{"formula": "ZnRh2NiC", "sg": "P4/mmm", "xc": "HSE", "cell volume per atom [Å^3/atom]": 12}